Calculated properties

Task: estimate the r2SCAN+U+rVV10 result for tetragonal Tl$_2$WCl$_6$ [I4/mmm, No. 139] (remark: has imaginary modes).
Answer: maximum imaginary frequency in the phonon spectrum (given as negative) -28 cm^-1 and ω$_{max}$ 357 cm^-1

Q: What does r²SCAN give for orthorhombic SrMgGe [Pnma, No. 62] (evaluated at temperature T = 300 K)?
A: The frequency at 50% cumulative lattice thermal conductivity for 100 nm grains is 66 cm^-1 and the frequency at 90% cumulative lattice thermal conductivity for 100 nm grains is 114 cm^-1.

Task: estimate the r²SCAN result for orthorhombic TaO(PO$_4$) [Pnma, No. 62].
Answer: B 162 GPa

Q: What does r²SCAN give for CuAu-type NiPt (evaluated at temperature T = 600 K) (remark: metallic, and in good metals electrons carry most of the heat; by PBEsol, their part is 170 W/(m K) at 300 K; the lattice part leaves out scattering by electrons, so may be too high)?
A: The lattice thermal conductivity κ$_L$ in the a direction is 3.4 W/(m·K), the b-direction phonon thermal conductivity k$_{ph}$ is 3.4 W/(m·K) and the lattice part of the thermal conductivity along c is 2.4 W/(m·K).

Q: What does r²SCAN give for perovskite BiRhO$_3$?
A: The O a-axis RMS displacement at 298 K is 0.086 Å, the √⟨u_b²⟩ of O at 298 K is 0.104 Å and the O c-axis RMS displacement at 298 K is 0.083 Å.

Task: estimate the HSE06 with spin–orbit coupling result for Ag2HgSnTeS3 [Cm].
Answer: Seebeck coefficient at zero doping and T = 600 K -348 μV/K and Seebeck coefficient at zero doping and T = 900 K -234 μV/K

Q: What does HSE06 with spin–orbit coupling give for proustite Ag$_3$AsS$_3$?
A: The Seebeck coefficient at zero doping and T = 900 K is 0 μV/K.

Q: What does r2SCAN+rVV10 give for AgCl₆IrRb₂ [Fm3̄m, No. 225]?
A: The nearest-neighbour bond length d(Ir–Cl) is 2.36 Å, the nearest-neighbour bond length d(Ag–Cl) is 2.64 Å and the nearest-neighbour bond length d(Rb–Cl) is 3.54 Å.

Task: estimate the HSE06 with spin–orbit coupling result for holes in BiTe2 [C2/m].
Answer: Seebeck coefficient (1e+18 cm⁻³ doping, 600 K) 23 μV/K, Seebeck coefficient (1e+19 cm⁻³ doping, 600 K) 230 μV/K, Seebeck coefficient (1e+20 cm⁻³ doping, 600 K) 167 μV/K and Seebeck coefficient (1e+21 cm⁻³ doping, 600 K) 70 μV/K

Task: estimate the r²SCAN result for monoclinic LiCa$_2$SiN$_3$ [P2$_1$/c, No. 14] (evaluated at temperature T = 300 K).
Answer: frequency at 50% cumulative lattice thermal conductivity for 100 nm grains 76 cm^-1 and frequency at 90% cumulative lattice thermal conductivity for 100 nm grains 286 cm^-1

Task: estimate the r²SCAN result for tetragonal Ba$_5$Au$_2$O$_8$ [I4/mmm, No. 139] (remark: without LO-TO splitting).
Answer: top zone-centre optical mode 558 cm^-1

Task: estimate the r2SCAN+rVV10 result for orthorhombic BaSm$_2$S$_4$ [Pnma, No. 62].
Answer: one-dimensional r.m.s. amplitude of vibration of barium atoms at 298 K 0.095 Å, one-dimensional r.m.s. amplitude of vibration of samarium atoms at 298 K 0.088 Å and one-dimensional r.m.s. amplitude of vibration of sulfur atoms at 298 K 0.094 Å

Q: What does r2SCAN with spin–orbit coupling give for Hf2ZrNi4Sb4 [I-42m] (remark: The undoped crystal's own electrons and holes change the coefficient by 10 μV/K or more up to 10¹⁸ per cm³ at 600 K and up to 10¹⁹ at 900 K, and the second set's often at heavier doping and lower temperature too. Those values, of which some even have their sign reversed, hang on the gap, and on giving electrons and holes the same relaxation time. HSE06 gives these bands a gap of 0.87 eV)?
A: The 600 K intrinsic carrier concentration is 1.3e+17 per cm³ and the 900 K intrinsic carrier concentration is 3.4e+18 per cm³.

Q: What does r²SCAN give for orthorhombic Cu$_2$ZnGeSe$_2$S$_2$ [Fmm2, No. 42] (evaluated at temperature T = 300 K)?
A: The κ$_{ph}$ is 6.5 W/(m·K), the lattice thermal conductivity κ$_l$ in the absence of isotopic disorder is 6.6 W/(m·K), the lattice thermal conductivity of a polycrystal with 100 nm grains is 2.9 W/(m·K), the lattice thermal diffusivity is 3.4 mm²/s, the constant-volume volumetric heat capacity ρc_v is 1.91 MJ/(m³ K) and the heat-capacity-weighted anharmonic linewidth (% of frequency) is 2.3.

Q: What does r2SCAN+rVV10 give for trigonal Mo$_2$Se$_3$S [P3m1, No. 156]?
A: The specific heat c at T = 300 K is 0.292 J g⁻¹ K⁻¹.

Task: estimate the r²SCAN result for Sc2MgGa2 [P4/mbm].
Answer: λ$_{ep}$ 0.41, relative contribution of the three lowest phonon branches to λ 16 %, superconducting T$_c$ 0.38 K, T$_c$^aniso 0.45 K, superconducting transition temperature from the McMillan formula 0.44 K and critical temperature T$_c$ estimated with the Allen–Dynes equation 0.45 K